Calculated properties

Ni$_2$Co$_4$Ir (R3m, #160) by r2SCAN => N(E) within ~0.2 eV of E$_F$ 0.938 states/eV per atom, spin polarization ratio near the Fermi energy -59.42 %, maximum local spin moment 2.000 Bohr magnetons
SnCs$_2$Cl$_2$I$_2$ (I4/mmm, #139), (100) surface plane, t$_{film}$ = 5.5 Å by PBEsol => E$_{vac}$ − E$_{VBM}$ 5.1 eV
Co6CuPd (Pmm2) by EAM (force field) => cell volume per atom 12 Å³ per atom
InCoTi$_2$ (C2/m, #12) by PET-OMat-S (machine-learned potential) => cell volume per atom 17 Å³ per atom
Pd$_3$Pt$_4$Ir (C2/m, #12), Zn$_{Pd}$ (next to 4 Pd and 8 Pt), sublattice concentration 1/12 by PBEsol => energy of substitution -1.2 eV
Ba2Sr4MgIn (P4mm) by PET-OMat-S (machine-learned potential) => energy relative to the composition-weighted average of BaSr$_2$Mg and BaSr$_2$In in their P4mm forms 5.188 meV/atom
CoSc$_2$SiGe (C2/m, #12), (010) surface plane, t$_{film}$ = 7.9 Å by r2SCAN => calculated energy band gap 0.0 eV
B2 RuV by SCAN => N(E) within ~0.4 eV of E$_F$ 1.472 states/eV per atom
Al$_3$NbTi$_2$ (Cmmm, #65), Al$_{Nb}$ (q = 0), 36-atom host supercell by PBEsol => N(E) within ~0.4 eV of E$_F$ 0.668 states/eV per atom
Zn$_3$CdS$_3$Se (Cm, #8), (010) surface plane, t$_{film}$ = 7.8 Å by HSE06 => calculated energy band gap 3.3 eV
Mo$_5$VGe$_2$ (P-4m2, #115), Ge$_{Mo}$ (q = 0) (next to 2 V), 32-atom supercell, referenced to the pure elements by rMS-RPBEl (remark: doubtful: it includes the strain energy of another functional's geometry) => ΔE$_f$ 1.6 eV
Ba3Sr3Bi2SbCl3 (Cm) by PET-MAD-S 1.6 (machine-learned potential) => formation energy per atom -1.8 eV atom⁻¹
PtV$_7$ (Im-3m, #229), Fe$_{Pt}$, sublattice concentration 1/4 by PBEsol (remark: doubtful: the average over energy may be far from the value at the Fermi level itself, and can even change the other way) => N(E) within ~0.4 eV of E$_F$ 1.143 states/eV per atom
RuO$_2$ (C2/m, #12), (100) surface plane, t$_{film}$ = 6.9 Å by vdW-DF-cx => electron work function 5.7 eV [measured: RuO2 (P42/mnm): work function = 5 eV]
AgPt$_3$Y$_2$Ge$_4$ (P-4m2, #115), Va$_{Pt}$ (q = 0) (4-fold site), 30-atom supercell, referenced to the pure elements by SevenNet-l3i5 (machine-learned potential) => ΔE$_f$ 1.8 eV
AlZnV$_2$Ti$_2$C$_2$ (Imm2, #44) by optPBE-vdW (remark: doubtful: it includes the strain energy of another functional's geometry) => formation energy per atom -0.6 eV atom⁻¹
KOsOCl4 (C2/m), sheet, 1 layer by r2SCAN (remark: doubtful) => N(E) within ~0.2 eV of E$_F$ 0.599 states/eV per atom, spin polarization ratio near the Fermi energy -60.94 %, maximum local spin moment 0.219 Bohr magnetons
TiHf$_3$Br$_{10}$I$_2$ (Cm, #8) by r2SCAN+D3(BJ) => magnetization M 0.1 μB/atom
Ga$_3$Pd$_4$La$_2$Si (C222, #21), Va$_{Pd}$ (q = 0) (site 3 of 3), 30-atom host supercell by BEEF-vdW => N(E) within ~0.4 eV of E$_F$ 0.645 states/eV per atom
ZrV2 (P63/mmc) by r2SCAN => N(E) within ~0.4 eV of E$_F$ 1.651 states/eV per atom
ZnNi$_2$V (Cmmm, #65) by PBEsol => bulk modulus K 197 GPa
BiRhBr6 (C2), sheet, 3 layers by HSE06+D3 => calculated direct gap E$_g$,dir 2.677 eV
CuNiZrSi$_2$ (I-4m2, #119), (100) surface plane, t$_{film}$ = 5.6 Å by r2SCAN => surface energy σ 2.3 J/m^2
Rh$_3$Cr$_2$ (I4/mmm, #139) by PBEsol => N(E) within ~0.4 eV of E$_F$ 1.049 states/eV per atom
ZnCd$_2$MgO$_4$ (Cm, #8), Va$_{Zn}$ (q = 0) (site 1 of 2), 32-atom supercell, referenced to the pure elements by r2SCAN => ΔE$_f$ 6.1 eV
K2SnZrSe4 (P2/m), In substituting for Zr, 1 in 4 by r2SCAN => calculated HOMO-LUMO energy gap ΔE$_{HL}$ 0.000 eV
MoSi2-type Ti2Pd (I4/mmm), W substituting for Ti, 1 in 18 by r2SCAN => lattice parameter along the a axis 3.090 Å, unit cell dimension c 10.01 Å, mean distance between the dopant and its 14 nearest neighbours 2.932 Å, lattice volume change on a per-atom basis -0.039 %
TlNi$_2$Se$_2$ (I4/mmm, #139), (101) surface plane, t$_{film}$ = 7.3 Å by LDA => N(E) within ~0.2 eV of E$_F$ 0.956 states/eV per atom
HfAu (P4/nmm, #129), (001) surface plane, t$_{film}$ = 12.5 Å by LDA => N(E) within ~0.2 eV of E$_F$ 0.721 states/eV per atom
W$_3$V$_2$N$_5$ (Cm, #8) by SCAN => N(E) within ~0.4 eV of E$_F$ 0.500 states/eV per atom
V2O3F3 (P1), Nb substituting for V (site 1 of 4), 1 in 12 by HSE06 (remark: doubtful) => calculated widest gap in the density of states around E$_F$ 3.065 eV
Sc$_4$AsS$_4$ (I4/m, #87) by PBEsol => N(E) within ~0.4 eV of E$_F$ 0.288 states/eV per atom